{"compound": "SrPbF6", "space_group": "R-3", "method": "HSE06", "calculated smallest direct gap [eV]": 5.180}
{"compound": "potassium monouranate (K₂UO₄)", "space_group": "I4/mmm, #139", "method": "HISS+SOC", "calculated smallest direct gap [eV]": 4.735}
{"compound": "La4C3", "space_group": "I-43d", "method": "HISS", "calculated smallest direct gap [eV]": 1.092}
{"compound": "vacancy-ordered double perovskite Rb2SnBr6", "space_group": "Fm-3m", "system": "+0.75% biaxial strain in the (001) plane", "method": "PBE0@PBE", "calculated smallest direct gap [eV]": 3.050}
{"compound": "PbCdSn2Se4", "space_group": "C2/m", "method": "HSE06", "calculated smallest direct gap [eV]": 1.012}
{"compound": "BaSi6N8O", "space_group": "Imm2", "system": "at 9 GPa", "method": "LDA", "calculated smallest direct gap [eV]": 4.325}
{"compound": "CdKNaS₂", "space_group": "P2/c, #13", "method": "PBEsol", "calculated smallest direct gap [eV]": 1.804}
{"compound": "AsBGaN", "space_group": "P-6m2, #187", "method": "HSE06+D3", "calculated smallest direct gap [eV]": 0.706}
{"compound": "LiNaRaSe₄Sn", "space_group": "I-4, #82", "system": "uniaxial strain ∥ [001]: +3.6%", "method": "TASK", "calculated smallest direct gap [eV]": 2.980}
{"compound": "H₂SiTe", "space_group": "Cm, #8", "method": "SCAN+rVV10", "remark": "doubtful: it relaxed to a cell whose proportions differ from the given one's by over 8%", "calculated smallest direct gap [eV]": 2.163}
{"compound": "CdMg₂Se₆Zn₃", "space_group": "P3m1, #156", "system": "using the Mg₂CdZn₃S₆ cell parameters", "method": "HSE06", "calculated smallest direct gap [eV]": 2.780}
{"compound": "Al₂B₃N₅", "space_group": "I-4m2, #119", "system": "+2% (100) biaxial strain", "method": "r2SCAN", "calculated smallest direct gap [eV]": 3.714}
{"compound": "ordered ZnS₀.₂₅Se₀.₇₅", "space_group": "P-43m, #215", "method": "AM05", "calculated smallest direct gap [eV]": 1.545}
{"compound": "indium(III) phosphate (InPO₄)", "space_group": "I4₁/amd, #141", "method": "HSE03", "calculated smallest direct gap [eV]": 4.866}
{"compound": "beryllium selenate (BeSeO₄)", "space_group": "I-4, #82", "method": "TASK", "calculated smallest direct gap [eV]": 6.548}
{"compound": "Rb2NaGaI4", "space_group": "P2/m", "method": "PBEsol", "calculated smallest direct gap [eV]": 2.948}
{"compound": "AgAlS₄Si", "space_group": "I-4, #82", "system": "+0.5% (001) biaxial strain", "method": "PBEsol", "calculated smallest direct gap [eV]": 2.987}
{"compound": "Li₃S₃Sc₂Te₃Y", "space_group": "P31m, #157", "system": "+1.6% biaxial strain in (10-10), no Poisson relaxation", "method": "HSE06", "calculated smallest direct gap [eV]": 2.445, "energy relative to the unstrained cell [meV/atom]": 3.907, "mean in-plane stress, positive in tension [GPa]": 1.536}
{"compound": "ordered Mg₀.₄Zn₀.₆O", "space_group": "R-3m, #166", "method": "vdW-DF2", "calculated smallest direct gap [eV]": 2.361, "expt.": "Mg0.4Zn0.6O (alloy, wurtzite, P63mc): optical gap = 4.35 eV (film, 298 K, direct-gap plot, excitonic edge, barrier layer, optical transmittance)"}
{"compound": "Mg₂Se₃Sr", "space_group": "Immm, #71", "method": "optB86b-vdW", "calculated smallest direct gap [eV]": 1.852}
{"compound": "ordered Ga₀.₅Al₀.₅N", "space_group": "Cm, #8", "system": "[100] axis strained by +2.25%, remaining dimensions unchanged", "method": "mTASK", "calculated smallest direct gap [eV]": 4.027}
{"compound": "InNOZn", "space_group": "Pmc2₁, #26", "method": "GLLB-SC", "calculated smallest direct gap [eV]": 1.009}
{"compound": "aluminium monotelluride (AlTe)", "space_group": "R3m, #160", "system": "at 8 GPa", "method": "r²SCAN+rVV10", "calculated smallest direct gap [eV]": 2.502}
{"compound": "MgHg2ZnS4", "space_group": "P3m1", "method": "HSE06", "calculated smallest direct gap [eV]": 1.390}